Computed values

BiSb3S6, ultrathin sheet, in-plane uniaxial ε = +0.5%, ⊥ shortest lattice translation by DFT-LDA (remark: doubtful) -> electron affinity (EA) 3.90 eV
SiGe [No. 119] by DFT (PBE) -> volume 17.4 Å³/atom
SnGe [No. 160], biaxial ε_∥ = +2%, (0001) plane by DFT (PBEsol) -> calculated electronic band gap 0.00 eV
Bi2SnPb [No. 156], +1.5% biaxial strain parallel to (0001), zero out-of-plane strain by MS2 -> calculated electronic band gap 0.00 eV
gamma-phosphorus(V) nitride, biaxial ε_∥ = -1.2%, (001) plane by PBE0@PBE -> calculated electronic band gap 4.83 eV; vs observed: P3N5 (amorphous): optical gap 5.1 eV (film, approximate value)
SnPbI4 [No. 166], biaxial ε_∥ = +0.5%, (0001) plane by rev-vdW-DF2 -> out-of-plane strain normal to (0001) -0.460 %
AlInZn3O6 [No. 160] by DFT (PBE) -> volume 11.9 Å³/atom
MoW3S8 [No. 25], biaxial ε_∥ = +1.6%, (010) plane by PET-MAD-S 1.6+D3(BJ) (machine-learned potential) -> E_strain 8.395 meV atom⁻¹, average in-plane stress (tensile positive) 4.774 GPa
LaBaNaTeO6 [No. 216] by DFT (PBE) -> formation energy per atom -2.14 eV/atom
Ba2ZrPbO6 [Fm-3m], -1.5% biaxial strain in the (111) plane by PET-OMat-S (machine-learned potential) -> E_strain 5.305 meV atom⁻¹, average in-plane stress (tensile positive) -3.664 GPa
rock-salt SiC [Fm-3m] by DFT-LDA -> N(E) within ~0.2 eV of E_F 0.127 states/eV per atom, VRH shear modulus G 233.2 GPa, Hill Young's modulus E_H 543.5 GPa, second-order elastic constant C11 436.8 GPa, second-order elastic constant C12 187.4 GPa, second-order elastic constant C44 354.3 GPa; vs observed: SiC (alpha, P63mc): Young's modulus 483 GPa (single crystal, whisker, along its axis); SiC (phase not stated): shear modulus 181 GPa (ceramic, 99.99% pure)
AgPt2AsO4 [Immm] by MACE-MPA-0 (machine-learned potential) (remark: doubtful: it relaxed to a cell whose proportions differ from the given one's by over 8%; without LO-TO splitting) -> top zone-centre optical mode 625 cm^-1
Pb3Ge2Si [No. 156], at p = 1 GPa by DFT-LDA -> volume 28.2 Å³/atom
SnSi4Ge5 [No. 160], biaxial ε_∥ = -0.5%, (10-10) plane by PET-OMat-S (machine-learned potential) -> E_strain 0.534 meV atom⁻¹, average in-plane stress (tensile positive) -0.739 GPa
HfNbC2 [P4/mmm] by DFT (PBE) -> volume 11.7 Å³/atom
TiGeSi [No. 43], at p = 4.5 GPa by PET-OMAD-S (machine-learned potential) -> volume 14.1 Å³/atom